hybrid DFT (HSE06) run on ordered Hf0.5Zr0.5O2 in Pc, F_{O}–H_{i} pair, polar orthorhombic phase, Hf and Zr in alternate (001) planes, charge +1, spin 1/2, on the O site with 1 Hf and 2 Zr at a mean 2.11 Å, about C1 symmetry, nucleus: F with 2 Zr at 2.20 to 2.30 Å, 1 Hf at 2.25 Å and 1 O at 2.46 Å, part of the defect, 2.2 Å from the atom with the most spin (remark: this charge is never the stable one) finished: Voronoi spin population of the atom = 0.017 electrons, integrated p spin density inside the atomic PAW sphere = 0.001 electrons
hybrid DFT (HSE06) run on β-Si3N4, Ti_{Si}, charge -2, spin 1, about Cs symmetry, nucleus: Si with 4 N at 1.65 to 1.77 Å, 2.82 Å from the atom with the most spin finished: Voronoi spin population of the atom = 0.023 electrons, atomic s spin population ρ_s (PAW sphere) = 0.002 electrons, integrated p spin density inside the atomic PAW sphere = 0.003 electrons, N_d↑ − N_d↓ in the atom's PAW sphere = 0.006 electrons
hybrid DFT (HSE06) run on 4H-SiC, Va_{Si}–H_{i} pair, 4H polytype, charge -1, spin 1, on the hexagonal site of Si, about C3v symmetry, nucleus: Si with 4 C at 1.88 to 1.89 Å, 4.65 Å from the atom with the most spin, mean of 3 alike finished: Voronoi spin population of the atom = 0.003 electrons, integrated p spin density inside the atomic PAW sphere = 0.001 electrons
r2SCAN on HSE06 geometries run on beta-Ga2O3 in C2/m, Na on Ga's site, charge -1, spin 1/2, on the Ga site with 6 O at a mean 2.00 Å, about C1 symmetry, nucleus: O with 2 Ga at 1.77 to 1.78 Å and 1 Na at 2.11 Å, 3.18 Å from the atom with the most spin finished: Voronoi spin population of the atom = 0.047 electrons